Simulation summary

Within DFT-PBE, Fe₃PtNi₈ intermetallic in Pmmm (remark: doubtful: it includes the strain energy of another functional's geometry) is found to have an E_form of -0.09 eV atom⁻¹.

Within DFT-PBE, the hafnium cobalt boride Hf₃Co₅B₂ in P4/mbm is found to have an E_form of -0.57 eV atom⁻¹.